{"formula": "BaSbAsO6", "sg": "P312", "case": "neutral O vacancy, 27-atom cell, from the pure elements", "xc": "HSE", "remark": "doubtful: it includes the strain energy of another functional's geometry", "formation enthalpy [eV]": 3.27}
{"formula": "ScAuSn", "sg": "P-62m", "xc": "vdW-DF3-opt2", "calculated band gap E_g [eV]": 0.00}
{"formula": "TiNb2Mo", "sg": "Fm-3m", "case": "(110) surface, 6.8 Å film", "xc": "HISS", "work function φ [eV]": 4.71}
{"formula": "La6InGe2", "sg": "P-62m", "xc": "mBEEF", "near-Fermi-level density of states (DOS, window half-width ≈ 0.4 eV) [states/eV per atom]": 0.991}
{"formula": "La6Sn2Te3S", "sg": "P-1", "case": "Sr substituting for La (next to 2 S, 1 Sn and 3 Te), 1 in 18", "xc": "BEEF-vdW", "remark": "doubtful: it includes the strain energy of another functional's geometry", "substitutional energy [eV]": -0.06}
{"formula": "HfZrAs2S2", "sg": "Imm2", "xc": "MACE-MPA-0 (machine-learned potential)", "lowest Γ-point phonon frequency excluding acoustic modes (imaginary reported as negative) [cm⁻¹]": 92.32}
{"formula": "rhombohedral Ba2BiTaO6", "case": "Zn at the Bi position (Zn_{Bi}), 1 of 4 replaced", "xc": "DD-RSH-CAM", "remark": "doubtful", "total spin moment per cell [μB]": 0.250, "maximum local spin moment [μB]": 0.022}
{"formula": "La3AgO6", "sg": "P2/m", "case": "Ra at the La position (Ra_{La}) (6-fold site), 1 of 12 replaced", "xc": "mBEEF", "remark": "doubtful: it includes the strain energy of another functional's geometry", "substitutional energy [eV]": 5.14}
{"formula": "Rh8Al", "sg": "I4/mmm", "xc": "PET-OMAD-S (machine-learned potential)", "K_0 [GPa]": 253}
{"formula": "Hf5Ge3", "sg": "P6_3/mcm", "case": "Pb at the Hf position (Pb_{Hf}) (8-fold site), 1 of 20 replaced", "xc": "vdW-DF", "near-Fermi-level density of states (DOS, window half-width ≈ 0.4 eV) [states/eV per atom]": 0.534}
{"formula": "InGaNAs", "sg": "R3m", "case": "(11-20) surface, 5.6 Å film", "xc": "HISS", "calculated band gap E_g [eV]": 1.20}
{"formula": "ordered GaP0.75As0.25", "sg": "Cc", "case": "Te at the P position (Te_{P}) (site 1 of 3), 1 of 12 replaced", "xc": "r²SCAN", "cell length a [Å]": 7.841, "b-axis length [Å]": 13.67, "lattice constant c [Å]": 7.510, "average nearest-neighbor distance at the 4-coordinate dopant site [Å]": 2.660, "relative change in volume per atom [%]": 2.857}
{"formula": "Mn3FeBC3", "sg": "Pm", "xc": "LDA", "remark": "doubtful: it includes the strain energy of another functional's geometry", "enthalpy of formation [eV per atom]": 0.10}
{"formula": "Pt2AgSn4", "sg": "R-3m", "case": "Al at the Sn position (Al_{Sn}) (4-fold site), 1 of 16 replaced", "xc": "r²SCAN+SOC", "near-Fermi-level density of states (DOS, window half-width ≈ 0.4 eV) [states/eV per atom]": 0.337}
{"formula": "CaCu2Ge", "sg": "P6_3/mmc", "xc": "GGA-PBEsol", "remark": "without LO-TO splitting", "top zone-centre optical mode [cm⁻¹]": 241}
{"formula": "MnAuZn2(100)", "sg": "I-4m2", "case": "8.0 Å thick layer", "xc": "vdW-DF2", "near-Fermi-level density of states (DOS, window half-width ≈ 0.2 eV) [states/eV per atom]": 0.533, "spin polarization P close to the Fermi level [%]": -40.64, "maximum local spin moment [μB]": 4.047}
{"formula": "La2GeI2", "sg": "R-3m", "case": "sheet, 2 layers", "xc": "HSE", "VBM depth below vacuum [eV]": 5.09}
{"formula": "Hf2AgCu", "sg": "P4mm", "case": "neutral Hf vacancy (next to 4 Ag, 2 Cu and 8 Hf), 32-atom cell, from the pure elements", "xc": "HSE", "remark": "doubtful: it includes the strain energy of another functional's geometry", "formation enthalpy [eV]": 3.10}
{"formula": "Hg5SSeTe3", "sg": "Cm", "case": "neutral Hg vacancy (V_{Hg}) (next to 4 Te), 30-atom host supercell", "xc": "r²SCAN0", "remark": "doubtful: the moment doesn't fit the electron count, so bands are partly filled on this k-mesh", "calculated occupied-unoccupied gap [eV]": 0.000, "total spin moment per cell [μB]": 1, "maximum local spin moment [μB]": 0.135}
{"formula": "Nb2MoVS8", "sg": "P-6m2", "case": "P at the S position (P_{S}) (site 2 of 4), 1 of 24 replaced", "xc": "PBEsol+DMFT", "maximum PM-phase persistent d-shell moment [μB]": 0.564, "largest instantaneous d-electron local moment [μB]": 1.838}
{"formula": "VTeI", "sg": "P2_1/m", "xc": "PET-OMat-S+D3(BJ) (machine-learned potential)", "remark": "without LO-TO splitting", "top zone-centre optical mode [cm⁻¹]": 279}
{"formula": "SrAgVTe3", "sg": "P2_1/m", "xc": "r²SCAN", "near-Fermi-level density of states (DOS, window half-width ≈ 0.4 eV) [states/eV per atom]": 0.466, "spin polarization P close to the Fermi level [%]": 79.52, "maximum local spin moment [μB]": 2.244}
{"formula": "ordered GaP0.625As0.375", "sg": "R3m", "case": "neutral P vacancy (V_{P}) (site 4 of 5), 48-atom host supercell", "xc": "GGA-PBEsol", "calculated occupied-unoccupied gap [eV]": 0.000}
{"formula": "HgMnO3", "sg": "R-3", "case": "neutral Mn-on-Hg antisite, 30-atom cell", "xc": "HSE", "calculated largest energy gap near the Fermi level [eV]": 2.449, "calculated occupied-unoccupied gap [eV]": 2.449, "total spin moment per cell [μB]": 5, "maximum local spin moment [μB]": 4.310}
{"formula": "KAlSTe", "sg": "I212121", "xc": "r²SCAN", "isotropic shear modulus μ (Hill approximation) [GPa]": 12.45, "aggregate Young's modulus Y (VRH) [GPa]": 32.44, "Poisson's ratio (Voigt–Reuss–Hill average)": 0.303, "longitudinal sound velocity v_l (polycrystalline) [km/s]": 3.809, "polycrystalline transverse sound velocity [km/s]": 2.026, "Θ_D (elastic) [K]": 214.8}
{"formula": "WCrB(100)", "sg": "Immm", "case": "9.1 Å thick layer", "xc": "GGA-PBEsol", "surface energy γ [J m⁻²]": 4.33}
{"formula": "LiYB4H16", "sg": "P-42m", "case": "neutral H vacancy (V_{H}) (site 1 of 3), 44-atom host supercell", "xc": "GW (G₀W₀@r²SCAN)", "remark": "doubtful", "calculated largest energy gap near the Fermi level [eV]": 3.992}
{"formula": "Rh2B(010)", "sg": "Pnma", "case": "5.7 Å thick layer", "xc": "r²SCAN+D3(BJ)", "near-Fermi-level density of states (DOS, window half-width ≈ 0.2 eV) [states/eV per atom]": 1.002}
{"formula": "InCoF6", "sg": "R-3", "xc": "GGA-PBEsol", "near-Fermi-level density of states (DOS, window half-width ≈ 0.4 eV) [states/eV per atom]": 0.485, "spin polarization P close to the Fermi level [%]": -96.50, "maximum local spin moment [μB]": 3.086}
{"formula": "Ba2C2Cl", "sg": "C2/c", "xc": "r²SCAN", "enthalpy of formation [eV per atom]": -1.04}
{"formula": "CdHg2Zn2Se5(010)", "sg": "Imm2", "case": "6.3 Å thick layer", "xc": "HISS", "CBM depth below vacuum [eV]": 4.03}
{"formula": "Ti2CuAl", "sg": "P21/m", "case": "(001) surface, 22.5 Å film", "xc": "r²SCAN", "work function φ [eV]": 4.12}